DFT results

crystal & symmetry & case & experiment & theory & remark & ΔEf [eV/atom] \\
\hline
Ge2SSnTe2 & P-3m1 & - & - & DFT-LDA & doubtful: it includes the strain energy of another functional's geometry & -0.18 \\
Ag-Cu-In compound Ag12CuIn3 & P4/mmm & - & - & DFT-LDA & doubtful: it includes the strain energy of another functional's geometry & 0.00 \\
CrB3 (chromium boride) & R-3m & - & - & SevenNet-l3i5 (machine-learned potential) & - & -0.31 \\
Re2S2SeTe & - & freestanding sheet & - & DFT (PBEsol) & - & -0.26 \\
MoPb3S6Se2 & C2/m & - & - & SCAN+rVV10 & doubtful: it includes the strain energy of another functional's geometry & -0.17 \\
As2In3P & P4/mmm & - & - & OFR2 & doubtful: it includes the strain energy of another functional's geometry & 0.20 \\
Pt2NiCo3 & C2/m & - & - & HSE06 hybrid DFT & - & -0.36 \\
CuCd2GaTe4 (copper cadmium gallium telluride) & Pmn21 & - & - & PET-OMat-S (machine-learned potential) & - & -0.36 \\
V-Cr-Ir compound V4CrIr5 & P4/mmm & - & - & TM & doubtful: it includes the strain energy of another functional's geometry & -0.42 \\
Ta-Mo-W-Ir compound Ta6MoW4Ir & Imm2 & - & - & r2SCAN meta-GGA & - & -0.25 \\
RaCd2P2 (radium cadmium phosphide) & P-3m1 & - & - & TM & - & -0.52 \\
TiNbAu8 & P4/m & - & - & MACE-MPA-0 (machine-learned potential) & - & -0.15 \\
RbVS2 (rubidium vanadium sulfide) & R-3m & - & - & DFT (PBEsol) & - & -1.01 \\
Cu4O9P2 & Pnma & - & - & DFT (PBEsol) & doubtful & -1.35 \\
AsH4Tl & C2 & - & - & HSE06 hybrid DFT & doubtful: it includes the strain energy of another functional's geometry & 0.29 \\
cubic spinel MgMn2O4 & - & - & - & DFT-LDA & doubtful: it includes the strain energy of another functional's geometry & -2.10 \\
Fe2PtPdNi4 & P4/mmm & - & - & mBEEF & doubtful: it includes the strain energy of another functional's geometry & -0.22 \\
Ga5InSe3Te3 & Cm & - & - & DFT-LDA & doubtful: it includes the strain energy of another functional's geometry & -0.39 \\
Co-Mo compound Co5Mo3 & P4/mmm & - & - & r2SCAN meta-GGA & not the ground state & 0.16 \\
wurtzite PoZn & - & - & - & r2SCAN meta-GGA & - & -0.31 \\
CdIn4La4Li3Mg4 & P-43m & - & - & r2SCAN meta-GGA & - & -0.39 \\
α-ThSi2-type LaSi2 & - & - & formation enthalpy -183 kJ/mol (298 K) & r2SCAN meta-GGA & - & -0.71 \\
PdGeSi & P4/nmm & - & - & SCAN & doubtful: it includes the strain energy of another functional's geometry & -0.15 \\
Pb2SSe3Sn2 & P3m1 & - & - & HSE06 hybrid DFT & - & -0.38 \\
GeO4Pb2 & I4/mmm & - & - & vdW-DF-C09 & - & -1.42 \\
Co-Pt compound CoPt3 & P4/nmm & - & - & PET-OMat-S (machine-learned potential) & - & -0.02 \\
AgCd2Cu3Si2Te8 & C2 & - & - & DFT (PBEsol) & - & -0.10 \\
Sc-Hf-Zr-Al compound Sc2HfZr3Al6 & P1 & - & - & HSE06 hybrid DFT & doubtful: it includes the strain energy of another functional's geometry & -0.47 \\
Ca2O7P2 & C2/m & - & Ca2O7P2 (beta, P41): formation enthalpy -3338.8 kJ/mol (298 K) & r2SCAN+D3(BJ)-ATM & doubtful: it includes the strain energy of another functional's geometry & -3.01 \\
C14SiSn & R3m & - & - & SOGGA11 & doubtful: it includes the strain energy of another functional's geometry & 0.63 \\
Pt-Cu compound Pt5Cu & P-62m & - & - & r2SCAN meta-GGA & - & 0.00 \\
AgCuMg3RhY3 & P-6 & - & - & r2SCAN meta-GGA & - & -0.42 \\